Simulation summary

c-In2O3, Li substitutional on In, indium site having 6 oxygen neighbours, mean distance 2.19 Å, excess of spin-up over spin-down worth 1 μB at charge -1 and 0 μB at charge -2
functional: HSE06 + one-dimensional multiphonon theory
remark: one charge is never the lowest (negative U); the carrier changes its orbital on the way; other routes probably dominate; such values missed their lab check badly, and real capture can be far faster
direct multiphonon capture cross-section at 300 K (electron capture at charge -1): 9.8e-19 cm²
direct multiphonon capture cross-section at 150 K (electron capture at charge -1): 4.6e-19 cm²
direct multiphonon capture cross-section at 450 K (electron capture at charge -1): 1.2e-18 cm²
direct multiphonon capture coefficient at 300 K (electron capture at charge -1): 2.4e-11 cm³/s
activation energy of the capture cross-section near 300 K (electron capture at charge -1): 0.02 eV